{"formula": "CaAgTeCl", "sg": "R-3m", "xc": "PET-OMat-S+D3(BJ) (machine-learned potential)", "elastic tensor component C44 [GPa]": 10.31, "Poisson's ratio (Hill)": 0.381}
{"formula": "hafnium tungsten vanadium carbide Hf2W3VC6", "sg": "P3m1", "xc": "PET-OMAD-S (machine-learned potential)", "elastic tensor component C44 [GPa]": 204.5, "Poisson's ratio (Hill)": 0.279, "longitudinal wave velocity of the polycrystalline aggregate [km s⁻¹]": 6.022, "polycrystalline shear wave velocity [km s⁻¹]": 3.336, "Debye temperature derived from elastic moduli [K]": 503.8}